Computed values

## orthorhombic CuErSrS3 (Cmcm), free carriers (electrons)
r²SCAN with spin–orbit coupling results
largest ratio of power factor to scattering time at 300 K: 3.9 ×10¹⁰ W/(m K² s)
largest ratio of power factor to scattering time at 600 K: 11 ×10¹⁰ W/(m K² s)
largest ratio of power factor to scattering time at 900 K: 20 ×10¹⁰ W/(m K² s)